Crystal & System & Theory & Remark & Δφ (3×10¹³ electrons/cm²) [mV] \\
\hline
a 3-layer stack of MoSe2 in AbA BcB AbA stacking & sites lettered from the bottom, anions in capitals, doped by two symmetric gates, carriers at 300 K, atoms held fixed, steps are vacuum above minus below, each extrapolated to the plane midway between the outermost atoms & rev-vdW-DF2 with spin-orbit coupling & the same calculation in r2SCAN+rVV10 missed its lab check & 0.0 \\